Computed values

Compound  Case  Functional  Remark  Solution energy (taking up bixbyite Y2O3 and H2O and giving off monoclinic HfO2) [eV per Y]
a free-standing (001) film of 6 cation layers cut from polar orthorhombic (Pca21) Hf0.5Zr0.5O2  polar axis c, Hf and Zr in alternate planes, 1×2 cell, with 2 × (OH⁻ added on the positive face and H⁺ added on the negative face), doped with 1 Y for Hf and 1 interstitial H per 53 Å² cell, dopants in the middle layers  PBEsol on r²SCAN+rVV10 geometries  not checked against measurements  -0.120